Simulation summary

orthorhombic TaFe2Ca2N5 (Pca2_1, #29) by r2SCAN => maximum local magnetic moment 3.35 μ_B, net magnetization 0.00 T
monoclinic InRuCaGe2 (P2_1/m, #11) by r2SCAN => volume 20.8 Å³ per atom